DFT results

Calculations on a V_O defect in the Ti3AlC(001)–m-HfO2(001)–Ti3AlC(001) sandwich (distance to the outermost electrode plane 2.0 Å, interface 1, neighbours: 2 Hf, 1 Ti, sheet density 7.5×10¹³ cm⁻²) with r2SCAN meta-GGA (remark: one site in one model; not checked against measurements) yield an E^f at EF of the metal electrode, vs. O2 molecules of 5.40 eV, an oxygen scavenging energy of this site, with the O ending as an interstitial in the electrode interior (negative = favorable) of 1.24 eV, an O scavenging energy with this site's O substituting at an already empty C site in the electrode (negative = energy gain) of -0.23 eV and an energy to move O from this site to the nearer interface (negative if favorable) of -0.19 eV.

Calculations on substitutional N_O in the O-enriched (+5.6 O/nm²) Mo(110)/m-HfO2(010)/Mo(110) junction (site in the monoclinic-phase HfO2 film with 3 Hf bonds, 4.5 Å from the electrode's outermost plane at interface 1, 9.4×10¹³ cm⁻²) with r2SCAN meta-GGA (remark: one site in one model; not checked against measurements) yield a defect formation energy for electrons exchanged with the electrode Fermi level, with respect to N2 and O2 molecules of 3.58 eV.

With GGA-PBEsol, we obtain for extra O atom at an interstitial site in an Pt(111)/a-Al2O3/Pt(111) sandwich (1.2 angstrom from the electrode's outer atomic plane at interface no. 1, 9.9×10¹³ per square centimetre) (remark: one site in one model; not checked against measurements) an E^f at EF of the metal electrode, vs. O2 molecules of -0.97 eV.

Calculations on interstitial F in a stack of orthorhombic Hf0.5Zr0.5O2 between TiN(111) electrodes with 5.6 more O per nm² (2.4 angstrom from the electrode's outer atomic plane at interface no. 1, 6.3×10¹³ per square centimetre) with r2SCAN meta-GGA (remark: one site in one model; not checked against measurements) yield an E^f at EF of the metal electrode, vs. F2 molecules of -3.70 eV.